First-principles data

Compound	Symmetry	Case	Functional	Maximum directional lattice thermal conductivity at 300 K from the Boltzmann transport equation with r2SCAN [W m⁻¹ K⁻¹]	Isotopically pure average lattice thermal conductivity at 300 K (r2SCAN, BTE) [W m⁻¹ K⁻¹]	Four-phonon contribution to the total scattering rate of heat-carrying phonons at 300 K (BTE, r2SCAN) [%]	r2SCAN BTE mean free path Λ50 at 50% thermal conductivity accumulation at 300 K [nm]	Phononic thermal conductivity κph parallel to the crystallographic a axis at 300 K from the BTE at the r2SCAN level [W m⁻¹ K⁻¹]	κ_lat,b (300 K, BTE, r2SCAN) [W m⁻¹ K⁻¹]
Al₂ZnGeN₄	Pmn2₁, #31	temperature: 300	DFT (r2SCAN)	75.86	76.40	2.6	587.9	75.86	63.34